## antipolar Pbca ZrO2 (001) slab in vacuum (6 cation layers), Miller indices based on a 10.1 × 5.3 × 5.1 Å unit cell, unpassivated, 2 Y_Zr + 1 V_O per 53 Å² cell, Y in the first subsurface cation layer
one-shot HSE06 on r2SCAN+rVV10 orbitals and geometries results
remark: not checked against measurements
solution energy relative to bixbyite Y2O3 and monoclinic ZrO2: -0.277 eV per Y

## vacuum-separated HfO2 (111) slab containing 6 cation planes and constructed from the non-centrosymmetric orthorhombic structure (space group Pca2_1), polar along c, 1×2 in-plane supercell, 2 ion pairs adsorbed (OH⁻ on the positive side, H⁺ on the negative side), 2 substitutional yttrium on hafnium sites and 1 oxygen vacancy per 90 Å² supercell, dopants in the cation plane nearest the negative polar surface
r2SCAN+rVV10 results
remark: not checked against measurements
solution energy relative to bixbyite Y2O3 and monoclinic HfO2: -0.721 eV per Y